Computed values

compound & space group & case & theory & remark & result \\
\hline
Ti6Zn2As & P-62m, No. 189 & - & r2SCAN meta-GGA & - & density 5.605 g/cm³; mean distance to the nearest neighbour 2.636 Å; lattice constant a 7.153 Å; lattice constant c 3.296 Å; mean distance from the Zn site to its 9 nearest neighbours 2.713 Å \\
FeGaGe & F-43m, No. 216 & - & HSE06 hybrid DFT & doubtful: a missing or small moment may come from starting with too little spin, or none; without LO-TO splitting & highest zone-center phonon frequency 224 cm-1 \\
Cs3RbNa2Sb2 & P3m1 & - & SG4 & - & formation energy -0.36 eV/atom \\
Li8SF6 & R-3, No. 148 & - & r2SCAN meta-GGA & - & lowest optical phonon at the zone centre (negative if imaginary) 136.0 cm⁻¹ \\
In3NPSb & Cm, No. 8 & - & WC & - & density of states within about 0.4 eV of the Fermi level 0.192 states/eV per atom \\
Ca2SSe & R-3m & -1.5% uniaxial strain along [0001] & MS-PBEl & - & energy relative to the unstrained cell 1.381 meV/atom; uniaxial stress, positive in tension -1.179 GPa \\
ScAgGa & P-6m2, No. 187 & uniaxial [1-100] strain of +1.5% & rSCAN & - & volume 18.5 Å³/atom \\
HfW2VC4 & P4/mmm, No. 123 & - & PET-MAD-S 1.6 (machine-learned potential) & - & bulk modulus 293 GPa \\
KBrF2 & C2/m, No. 12 & - & AFQMC & - & cohesive energy 2.816 eV/atom \\
GeC & P-6m2, No. 187 & - & r2SCAN meta-GGA & - & volume 12.1 Å³/atom \\
SrSn2Te3 & P-3m1, No. 164 & - & PET-OMAD-S (machine-learned potential) & - & formation energy -0.73 eV/atom \\
FePtNi & I4mm, No. 107 & biaxially strained by +1.6% in the (110) plane & r2SCAN meta-GGA & - & theoretical band gap 0.00 eV \\